r2SCAN meta-GGA run on (121) orthorhombic gadolinium nickelate surface, terminated by O over 4 O and Gd finished: isotropic part of the surface stress tensor (positive for tension) = 0.6 N/m
r2SCAN meta-GGA run on (10-10) BiZnF6 surface in P-31c, No. 163, terminated by ZnF2 over 2 F finished: isotropic part of the surface stress tensor (positive for tension) = -0.7 N/m
r2SCAN meta-GGA run on IrGe2 in C2/m, (20-1) surface, ending in Ge over Ge and Ir finished: isotropic part of the surface stress tensor (positive for tension) = 1.3 N/m
r2SCAN meta-GGA run on (100) TiFeRhAl surface in F-43m, No. 216, terminated by a half layer of FeRh over TiAl finished: isotropic part of the surface stress tensor (positive for tension) = 2.3 N/m
r2SCAN meta-GGA run on (110) strontium pyrotantalate surface in Cmcm, No. 63, terminated by a half layer of O over Ta, 2 O, Ta, 2 O and Sr finished: isotropic part of the surface stress tensor (positive for tension) = 1.2 N/m
r2SCAN+rVV10 run on (010) scandium(III) telluride surface in Immm, No. 71, terminated by Sc2Te3 over Sc2Te3 finished: isotropic part of the surface stress tensor (positive for tension) = 0.7 N/m
r2SCAN meta-GGA run on (0001) lithium closo-decaborate surface in P6_422, No. 181, terminated by 2 H over Li finished: isotropic part of the surface stress tensor (positive for tension) = 0.0 N/m
r2SCAN meta-GGA run on (31-1) Y2Hf2N3 surface in C2/m, No. 12, terminated by Hf over Y2N3 finished: isotropic part of the surface stress tensor (positive for tension) = 2.2 N/m
r2SCAN meta-GGA run on (10-1) Sc5S6 surface in C2/m, No. 12, terminated by Sc5S6 over Sc5S6 finished: isotropic part of the surface stress tensor (positive for tension) = 1.5 N/m
r2SCAN meta-GGA run on Ta2Ni3S8 in Pbam, (010) surface, ending in S over Ni and S finished: isotropic part of the surface stress tensor (positive for tension) = 0.2 N/m
r2SCAN meta-GGA run on (101) Ti4TaC4 surface in I4/m, No. 87, terminated by Ti over C and Ti finished: isotropic part of the surface stress tensor (positive for tension) = 0.9 N/m
r2SCAN meta-GGA run on (100) MgPd3Al2 surface in P4/mmm, No. 123, terminated by a half layer of Pd over MgAl2 finished: isotropic part of the surface stress tensor (positive for tension) = 2.0 N/m